{"compound": "K4Li3As7Te7O42", "space_group": "P3, no. 143", "method": "r²SCAN+rVV10", "net spin moment [μB/atom]": 0.0}
{"compound": "Be2CoMnO4", "space_group": "Pc", "method": "r²SCAN+U", "E_form [eV per atom]": -2.3}